{"formula": "PbGe₃STe₂Se", "sg": "Pm, #6", "xc": "rev-vdW-DF2", "mean distance from Te to its nearest neighbour [Å]": 2.812}
{"formula": "ordered Ba₂GeSe₂Te₀.₅S₁.₅", "sg": "Pm, #6", "xc": "DFT-r2SCAN", "mean distance from Te to its nearest neighbour [Å]": 2.580, "mean distance from S to its nearest neighbour [Å]": 2.221}